Crystal & System & Functional & Remark & Result \\
\hline
a-InGaZnO$_{4}$ model prepared by cooling at 3 K/ps & O atom (bonded to 1 Ga and 2 Zn at 1.82 to 1.96 Å), defect-free, quenched sample 7 & DFT (r2SCAN) & such values missed their lab check; a learned potential made the glass & ¹⁷O quadrupolar coupling constant C_Q 5.23 MHz; electric field gradient asymmetry parameter 0.32 \\
CH$_{3}$CH$_{2}$I_ads on cobalt (0001) & - & rev-vdW-DF2 & - & shortest I–Co bond length between adsorbate and surface 2.61 Å; intramolecular C–H bond length of the adsorbed species 1.10 Å; C–C bond length in the adsorbate 1.50 Å; intramolecular C–I bond length of the adsorbed species 2.27 Å \\